Simulation summary

Task: estimate the r²SCAN+rVV10 result for a single Co atom on free-standing graphene with a double vacancy in its 555-777 reconstruction (where it lands) (remark: the spin state depends on the k-mesh).
Answer: local magnetic moment on the Co atom from Hirshfeld partitioning 1.74 μB and M_tot 1.01 μB